Calculated properties

[r²SCAN] PaNbO5 (Pbcm): net magnetic moment = 0.0 μB/atom
[r²SCAN] polar orthorhombic zirconia: shear modulus = 107 GPa, Young's modulus = 273 GPa; vs experiment: ZrO2 (monoclinic, P21/c): shear modulus = 97 GPa (polycrystal, extrapolated to zero porosity); ZrO2 (phase not stated): Young's modulus = 210 GPa (ceramic)
[r²SCANh] BiHI3KO10 (#2) (remark: without LO-TO splitting): highest zone-center phonon frequency = 3816 cm-1
[PBEsol] C2NbSc (10-14) (#166): work function = 4.3 eV